Computed values

RPBE gives trigermanium tetranitride [No. 176] (β-Si3N4-type structure, in tension along [2-1-10], other stresses relaxed) a tensile stress (true) at 1% extension of 2.06 GPa, a tensile stress (true) at 2.5% extension of 5.15 GPa, a tensile stress (true) at 5% extension of 10.4 GPa, a tensile stress (true) at 7.5% extension of 15.5 GPa, a tensile stress (true) at 10% extension of 20.4 GPa and a tensile stress (true) at 12.5% extension of 24.7 GPa.
RPBE predicts that zinc monoxide [No. 186] (wurtzite structure, under a constant hydrostatic tension of 2 GPa, in tension along [2-1-10], other stresses relaxed, stress and strain counted from the hydrostatic state) has a tensile stress (true) at 1% extension of 1.15 GPa, a tensile stress (true) at 2.5% extension of 2.89 GPa, a tensile stress (true) at 5% extension of 5.62 GPa, a tensile stress (true) at 7.5% extension of 8.22 GPa, a tensile stress (true) at 10% extension of 10.6 GPa and a tensile stress (true) at 12.5% extension of 12.6 GPa.
DFT (PBEsol) gives zirconium(III) nitride [No. 225] (in tension along [110], other stresses relaxed) (remark: past the first instability in r2SCAN) a tensile stress (true) at 22.5% extension of 46.5 GPa, a tensile stress (true) at 25% extension of 47.2 GPa, a tensile stress (true) at 27.5% extension of 48.0 GPa, a tensile stress (true) at 30% extension of 48.8 GPa, a tensile stress (true) at 32.5% extension of 49.3 GPa and a tensile stress (true) at 35% extension of 49.4 GPa.
RPBE predicts that an ordered alloy with molybdenum at a site fraction x = 1/16 on the ruthenium sublattice of elemental ruthenium [No. 194] (neutral Ru15Mo cell of symmetry P-6m2, in tension along [0001], other stresses relaxed) has a tensile stress (true) at 11.2% extension of 39.2 GPa, a tensile stress (true) at 12.5% extension of 38.5 GPa and a tensile stress (true) at 15% extension of 35.6 GPa.
DFT (r2SCAN) gives an ordered alloy with lead at a site fraction x = 1/16 on the molybdenum sublattice of molybdenum [No. 229] (neutral Mo15Pb cell of symmetry Pm-3m, in tension along [100], other stresses relaxed) a tensile stress (true) at 1% extension of 3.04 GPa, a tensile stress (true) at 2.5% extension of 7.26 GPa, a tensile stress (true) at 5% extension of 13.4 GPa, a tensile stress (true) at 7.5% extension of 18.1 GPa, a tensile stress (true) at 10% extension of 21.1 GPa and a tensile stress (true) at 12.5% extension of 22.1 GPa.
DFT (r2SCAN) gives platinum dialuminide [No. 225] (fluorite-type structure, under a constant hydrostatic pressure of 8 GPa, in tension along [100], other stresses relaxed, stress and strain counted from the hydrostatic state) (remark: past the first instability in r2SCAN) a tensile stress (true) at 10% extension of 8.52 GPa, a tensile stress (true) at 12.5% extension of 10.2 GPa, a tensile stress (true) at 15% extension of 12.4 GPa, a tensile stress (true) at 17.5% extension of 14.6 GPa, a tensile stress (true) at 20% extension of 17.1 GPa and a tensile stress (true) at 22.5% extension of 20.0 GPa.
DFT (r2SCAN) predicts that barium metatitanate [No. 99] (tetragonal perovskite structure, in tension along [101], other stresses relaxed) (remark: in r2SCAN the structure is unstable, or nearly so, even before it's strained; past the peak, where the crystal may have given way) has a tensile stress (true) at 12.8% extension of 7.10 GPa.
RPBE predicts that cobalt metal [No. 194] (in uniaxial strain normal to (10-10), lateral lattice held) (remark: past the first instability in PBEsol) has a tensile stress (true) at 33% extension of 29.7 GPa and a tensile stress (true) at 36% extension of 29.0 GPa.
DFT (r2SCAN) predicts that an ordered alloy with chromium at a site fraction x = 1/16 on the copper sublattice of copper [No. 225] (neutral Cu15Cr cell of symmetry Im-3m, in tension along [110], other stresses relaxed) has a tensile stress (true) at 1% extension of 1.41 GPa, a tensile stress (true) at 2.5% extension of 3.08 GPa, a tensile stress (true) at 5% extension of 4.71 GPa, a tensile stress (true) at 6.2% extension of 5.02 GPa, a tensile stress (true) at 7.5% extension of 5.07 GPa and a tensile stress (true) at 8.1% extension of 5.03 GPa.
DFT (PBEsol) predicts that scandium trialuminide [No. 221] (L12 structure, under a constant hydrostatic pressure of 8 GPa, in tension along [100], other stresses relaxed, stress and strain counted from the hydrostatic state) has a tensile stress (true) at 1% extension of 2.19 GPa, a tensile stress (true) at 2.5% extension of 5.34 GPa, a tensile stress (true) at 5% extension of 10.1 GPa, a tensile stress (true) at 7.5% extension of 14.0 GPa, a tensile stress (true) at 10% extension of 17.2 GPa and a tensile stress (true) at 12.5% extension of 19.0 GPa.
RPBE gives strontium difluoride [No. 225] (fluorite-type structure, in tension along [110], other stresses relaxed) (remark: past the first instability in r2SCAN) a tensile stress (true) at 30% extension of 6.75 GPa.
DFT (r2SCAN) predicts that niobium trialuminide [No. 139] (D022 structure, under a constant hydrostatic tension of 2 GPa, in tension along [001], other stresses relaxed, stress and strain counted from the hydrostatic state) has a tensile stress (true) at 15% extension of 26.9 GPa.
DFT (r2SCAN) predicts that CoAl [Pm-3m] (in tension along [110], other stresses relaxed) (remark: run without spin, though a magnetic state lies lower at the highest stress; past the first instability in r2SCAN) has a tensile stress (true) at 27.5% extension of 40.0 GPa and a tensile stress (true) at 30% extension of 39.4 GPa.
DFT (PBEsol) predicts that an ordered alloy with bismuth at a site fraction x = 1/8 on the arsenic sublattice of gallium monoarsenide [No. 216] (neutral Ga8As7Bi cell of symmetry F-43m, in tension along [111], other stresses relaxed) has a tensile stress (true) at 1% extension of 1.16 GPa, a tensile stress (true) at 2.5% extension of 2.84 GPa, a tensile stress (true) at 5% extension of 5.44 GPa, a tensile stress (true) at 7.5% extension of 7.61 GPa, a tensile stress (true) at 10% extension of 9.41 GPa and a tensile stress (true) at 12.5% extension of 10.7 GPa.
DFT (PBEsol) predicts that niobium disilicide [No. 180] (C40 structure, in tension along [2-1-10], other stresses relaxed) has a tensile stress (true) at 1% extension of 3.37 GPa, a tensile stress (true) at 2.5% extension of 7.98 GPa, a tensile stress (true) at 5% extension of 14.6 GPa, a tensile stress (true) at 7.5% extension of 19.9 GPa, a tensile stress (true) at 10% extension of 24.1 GPa and a tensile stress (true) at 12.5% extension of 27.2 GPa.
RPBE gives iridium(IV) oxide [No. 136] (rutile-type structure, in tension along [110], other stresses relaxed) a tensile stress (true) at 1% extension of 3.86 GPa, a tensile stress (true) at 2.5% extension of 9.10 GPa, a tensile stress (true) at 5% extension of 16.5 GPa, a tensile stress (true) at 7.5% extension of 22.3 GPa, a tensile stress (true) at 10% extension of 26.4 GPa and a tensile stress (true) at 12.5% extension of 28.3 GPa.